Computed values

At the r²SCAN with half a core hole level, an O atom (of a hydroxyl; neighbours Ga at 1.95 Å (which has 5 O), In at 2.14 Å (6 O); H at 0.982 Å; 0.98 Å from the defect) at interstitial H (charge +1; as a hydroxyl; nearest metals Ga at 2.3 Å, Ga at 2.7 Å, In at 2.8 Å, Zn at 2.9 Å and In at 3.0 Å) in a-InGaZnO$_{4}$ (cooling rate 3 K/ps) (1 eV smearing, energy calibration from the experimental ZnO peak position) (remark: such values missed their lab check; a learned potential made the glass; includes a lasting rearrangement of the glass) shows an onset of the O K-edge absorption (where the cross-section reaches 0.25 Mb) of 533.32 eV, a centroid of the O K-edge absorption (over 528 to 548 eV) of 540.36 eV, a peak energy of the O K-edge absorption (1st of 3 peaks) of 534.9 eV, a peak energy of the O K-edge absorption (2nd of 3 peaks) of 539.1 eV and a peak energy of the O K-edge absorption (3rd of 3 peaks) of 540.8 eV.